DFT results

With r2SCAN, we obtain for wurtzite Al0.67Sc0.33N with Mg on 2.08% of the cation sites and Si on 2.08% of the cation sites (stress-free, one quasi-random Al30Sc16SiMgN48 cell) a static relative permittivity ε$_r$ normal to c at constant strain of 9.46 and a clamped static relative permittivity along the c axis of 12.89.